RPA@r²SCAN run on AgPdAl3 [P3m1, No. 156] finished: mixing energy relative to Ag2Al3 and Pd2Al3 in the P-3m1 structure = -39.85 meV/atom
r²SCAN+SOC run on Ag5PdAl9 [R3, No. 146] (remark: doubtful: it includes the strain energy of another functional's geometry) finished: mixing energy relative to Ag2Al3 and Pd2Al3 in the P-3m1 structure = -13.07 meV/atom